Q: What does r2SCAN meta-GGA give for Th<sub>2</sub>N<sub>2</sub>S (P-3m1, no. 164)?
A: The ρ<sub>calc</sub> is 8.95 g/cm3 and the decomposition energy (negative if stable) is -292 meV/atom.
Experiment gives it a density of 9.04 g/cm³ (Ce2O2S type, X-ray density, X-ray diffraction).

Q: What does r²SCAN+U give for Sr<sub>2</sub>FeInO<sub>5</sub> (Pnma, no. 62)?
A: The ρ<sub>calc</sub> is 5.32 g/cm3 and the decomposition energy (negative if stable) is 26 meV/atom.